We ran RPBE//rev-vdW-DF2 on an adlayer of NH2 on Cu(111) (0.9 nm² cell) and found that its ΔEf per adsorbate at 1.1 nm^-2 vs. NH3(g) and H2(g), mean is 0.58 eV, its ΔEf per adsorbate at 4.4 nm^-2 vs. NH3(g) and H2(g), mean is 0.59 eV, its ΔEf per adsorbate at 6.7 nm^-2 vs. NH3(g) and H2(g), mean is 0.62 eV, its ΔEf per adsorbate at 8.9 nm^-2 vs. NH3(g) and H2(g), mean is 0.63 eV, its ΔEf per adsorbate at 11.1 nm^-2 vs. NH3(g) and H2(g), mean is 0.96 eV and its ΔEf per adsorbate at 13.3 nm^-2 vs. NH3(g) and H2(g), mean is 1.16 eV.
We ran RPBE//rev-vdW-DF2 on an adlayer of acac on Al/Sc-terminated Al3Sc(111) (1.16 nm² cell, acac: acetylacetonate) (remark: not checked against measurements; at best metastable in rev-vdW-DF2; a forced packing, past saturation) and found that its adlayer formation energy per adsorbate at 5.2 nm⁻², from CH4(g), H2O(g) and H2(g) is 7.54 eV.